Simulation summary

Formula, System, Method, Remark, Result
a-SiO₂ (4.1 Si-CH₃/nm²), "surface C atom (bonded to 3 H, and to F of the adsorbate; 2.6 Å below the adsorbate-free surface's top heavy atom) beside reacted F2 (split into F (on Si) and CH3F (with CH3 from the slab, with no bond to the surface)), at a coverage of 0.69/nm²", r2SCAN on r2SCAN+rVV10 geometries, "one small patch, and a learned potential made the glass; other products may be lower", "Bader effective charge of carbon in the ground state 0.52 e; Bader charge on core-ionised C, counting the hole's positive charge -0.46 e"
adsorbate-free Ru (0001) facet, "C atom (in C9H9O3Ru; bonded to 3 C and Ru, and to Ru of the surface) of the adsorbed product of the step Ru(dmbd)(CO)3 → C9H9O3Ru* + H* (Ru(dmbd)(CO)3 dissociates at a C-H bond of one of the diene's methyls; dmbd = 2,3-dimethylbutadiene), at a coverage of 0.99/nm²", r2SCAN on r2SCAN+rVV10 geometries, the product may have lower forms, "Bader effective charge of carbon in the ground state -0.19 e; Bader charge on core-ionised C, counting the hole's positive charge -1.18 e; Bader electron gain ΔN of the adsorbate in response to core ionization (overestimates the transferred charge) 0.76"